Computed values

a-HfO2 (F coverage: 6.7 nm⁻²), reaction Hf(NMe2)4 → Hf(NMe2)3* + NMe2* (Hf(NMe2)4 = tetrakis(dimethylamido)hafnium), A = 1.19 nm², P = 10 Pa
functional: transition-state theory on rev-vdW-DF2//r2SCAN+rVV10
remark: this method missed its lab check on sticking probabilities; a lower path may exist; one patch of a glass that a learned potential made; the saddle may be that of another motion; the slab has a lower form
Arrhenius E_a of the reaction from the adsorbed state at 250 °C: 1.13 eV
log10 of the forward rate constant from the adsorbed state (s⁻¹) at 250 °C: 4.5
log k_b (base 10, backward reaction, s⁻¹) at 250 °C: 1.5
log10 of the site-normalised forward rate (s⁻¹) at 250 °C, reverse step neglected: 3.9